DFT results

[r2SCAN+U+V (U and V by linear response)] pyrochlore Hg₂Ni₂OF₆, element: Ni: E_g (r2SCAN+U+V) = 1.53 eV